{"formula": "triclinic Os3C4O4Br8", "sg": "P1", "xc": "r²SCAN+rVV10", "volume [Å³ per atom]": 24}
{"formula": "orthorhombic Be2AlB2", "sg": "Pmma", "xc": "r²SCAN", "density [g/cm³]": 2.69, "cohesive energy [eV/atom]": 4.65, "states at Fermi level [per eV per atom]": 0.185}
{"formula": "tetragonal Rh3Sn", "sg": "I4/mmm", "xc": "PBE", "density [g/cm³]": 11.47, "energy above competing phases [meV/atom]": -4, "cohesive energy [eV/atom]": 5.35, "states at Fermi level [per eV per atom]": 0.77}
{"formula": "rhombohedral CsTaF6 (cesium hexafluorotantalate(V))", "sg": "R-3", "xc": "r²SCAN+rVV10", "volume [Å³ per atom]": 17}
{"formula": "tetragonal CsLaCe2Br10", "sg": "I4/mmm", "xc": "r²SCAN+U", "shear modulus [GPa]": 14, "Young's modulus [GPa]": 38}
{"formula": "TlSrHfF7", "sg": "Cmcm", "xc": "r²SCAN", "density [g/cm³]": 5.63, "energy above competing phases [meV/atom]": 26, "cohesive energy [eV/atom]": 5.36}
{"formula": "tetragonal Ac2NiO4", "sg": "I4/mmm", "xc": "r²SCAN linear response", "magnon bandwidth by linear response [meV]": 160, "Curie-Weiss temperature by linear response [K]": -503, "magnon speed by linear response [km/s]": 67.9}
{"formula": "RaBa2ScS4F", "sg": "I4/mcm", "xc": "r²SCAN", "volume [Å³ per atom]": 28}
{"formula": "CoMn2O4", "sg": "Cmcm", "xc": "r²SCAN+U", "density [g/cm³]": 5.67, "energy above competing phases [meV/atom]": 124, "states at Fermi level [per eV per atom]": 0.13}
{"formula": "monoclinic Ca2Pd2Al", "sg": "C2/c", "xc": "r²SCAN", "volume [Å³ per atom]": 22}
{"formula": "orthorhombic MnSe2 (manganese diselenide)", "sg": "Pnnm", "xc": "r²SCAN+rVV10", "spin polarisation of a current along its best direction [%]": 35, "largest altermagnetic splitting [eV]": 0.46, "mean altermagnetic splitting [eV]": 0.075, "lead of the best altermagnetic order over the best other [meV per magnetic atom]": 31.5}
{"formula": "tetragonal KFePdF6", "sg": "P4mm", "xc": "r²SCAN+U", "formation energy [eV per atom]": -2.3}